DFT results

compound, method, remark, result
rhombohedral Bi4Se3(0001) on an ilmenite-type CaSnO3(0001) substrate, r2SCAN+rVV10 with HSE06 band edges, this method failed a lab check: a barrier's change between two metals on one substrate, electron barrier 2.69 eV; hole barrier 2.11 eV
InAlP2(001)–Yb interface, r2SCAN with HSE06 band edges, this method failed a lab check: a barrier's change between two contacts on one III–V crystal; this method failed a lab check: a barrier's change between two nitrides or other such compounds on Si or Ge, electron barrier 0.609 eV; hole barrier 1.62 eV
NiAl(110) contact to 1L GaTe, r2SCAN+rVV10 with HSE06 band edges, "this method failed a lab check: a barrier's change between two contacts, against spectra", electron barrier 0.473 eV; hole barrier 1.65 eV
tetragonal FePt(101) on a trigonal SiO2(10-10) substrate, r2SCAN+rVV10 with HSE06 band edges, this method failed a lab check: a barrier's change between two metals on one substrate, electron barrier 3.92 eV; hole barrier 3.95 eV
cubic NbN(100) on a rhombohedral CuFeO2(01-12) substrate, r2SCAN+rVV10 with HSE06 band edges, this method failed a lab check: a barrier's change between two metals on one substrate, electron barrier 0.726 eV; hole barrier 0.990 eV
rock-salt TbAs(100) on a cubic CaO(100) substrate, r2SCAN+rVV10 with HSE06 band edges, this method failed a lab check: a barrier's change between two metals on one substrate; 4f levels left out, electron barrier 2.50 eV; hole barrier 2.82 eV
NaCl-type ThGe(100) on a monoclinic Ga2S3(010) substrate, r2SCAN+rVV10 with HSE06 band edges, this method failed a lab check: a barrier's change between two metals on one substrate, electron barrier 1.16 eV; hole barrier 1.82 eV
P63/mmc Ti2GaN(0001) on Pnma GdGaO3(110), r2SCAN+rVV10 with HSE06 band edges, this method failed a lab check: a barrier's change between two metals on one substrate; 4f levels left out, electron barrier 2.06 eV; hole barrier 3.76 eV
hexagonal Ru(10-10) on a monoclinic LaNbO4(110) substrate, r2SCAN+rVV10 with HSE06 band edges, this method failed a lab check: a barrier's change between two metals on one substrate, electron barrier 2.05 eV; hole barrier 3.21 eV
L12 CuAu3(100) on a rhombohedral CuAlO2(01-12) substrate, r2SCAN+rVV10 with HSE06 band edges, this method failed a lab check: a barrier's change between two metals on one substrate, electron barrier 1.61 eV; hole barrier 1.88 eV
LaScO3(001)–Co(0001) interface, r2SCAN+rVV10 with HSE06 band edges, -, electron barrier 2.40 eV
orthorhombic MoP2(010) on a monoclinic GaTe(20-1) substrate, r2SCAN+rVV10 with HSE06 band edges, this method failed a lab check: a barrier's change between two metals on one substrate, electron barrier 1.01 eV; hole barrier 0.644 eV